Compound; Case; Theory; Remark; Ionisation energy [eV]
NaSbBr4; nanosheet, same cell size and shape as AgSbBr4; DFT-PBEsol; -; 6.7
ScInSTe2; nanosheet, -2% in-plane biaxial strain; hybrid DFT (HSE06); doubtful; 5.0
ordered SnS0.5Se0.5; nanosheet, in-plane uniaxial ε = +3.2%, ⊥ shortest lattice translation; DFT-PBEsol; -; 4.5
GaSe; sheet; LAK; -; 6.0
TiSn2S3Se3; sheet; MS2; doubtful; 6.3
ZrSSe; nanosheet, -1.6% in-plane biaxial strain; vdW-DF-C09; doubtful; 5.6
GeBi2SeTe3; nanosheet; rVV10; doubtful; 4.8
SiV2MoO10; nanosheet; DFT (LDA); -; 8.5
Ga2Te2Se; sheet; revPBE; -; 4.5
InGaS2; sheet, -1% biaxial strain in its plane; DFT (r2SCAN); doubtful; 6.9
Sb4Ga2Se6Te3; nanosheet; DFT-PBE; doubtful; 4.8
BSb; nanosheet; WC; -; 4.6
AlSe; sheet, +1.5% uniaxial strain along a shortest lattice vector, other dimensions held; DFT (LDA); -; 5.1
VS2; sheet; DFT-PBE; -; 5.9
BiPS3; nanosheet; DFT-PBEsol; -; 5.8
HfSn2S5Se; sheet, +0.75% biaxial strain in its plane; DFT-PBEsol; doubtful; 6.4
BiSb3Se6; sheet; PW91; -; 5.5
ordered GaTeCl0.5I0.5; nanosheet; rSCAN; doubtful; 6.3
MoWTe4; sheet, -0.75% biaxial strain in its plane; DFT (LDA); -; 5.0
Ge2Bi3SbTe8; sheet, +1.5% biaxial strain in its plane; DFT-PBEsol; -; 5.2
MoSeTe; nanosheet, +0.75% in-plane biaxial strain; DFT-PBEsol; doubtful; 5.0
GeBi2Te4; nanosheet, +2% in-plane biaxial strain; DFT (r2SCAN); doubtful; 5.5
Cr2F3Cl3; nanosheet, in-plane uniaxial ε = +1.6%, ⊥ shortest lattice translation; DFT-PBEsol; doubtful; 6.2
InSbSe2Te; nanosheet; DFT (r2SCAN); doubtful; 5.8
Bi3SbS6; nanosheet; HSE06+D3(BJ); doubtful; 6.5
BiSbTe3; nanosheet; DFT-PBEsol; -; 5.1
PtSnSe4; nanosheet, +2.4% in-plane biaxial strain; DFT-PBEsol; -; 5.6
BiSbS3; sheet; DFT-PBE; doubtful; 6.1
Ge2CrWTe6; nanosheet; DFT (r2SCAN); doubtful; 5.0
WMoSe3Te; sheet, +1.5% uniaxial strain in its plane, at right angles to a shortest lattice vector; HSE06@PBE; doubtful; 5.4
As4P3Br3; nanosheet, +2.4% uniaxial strain along the shortest lattice vector; DFT-PBE; doubtful; 5.4
MoO2; nanosheet, +2% in-plane biaxial strain; DFT-PBEsol; -; 6.5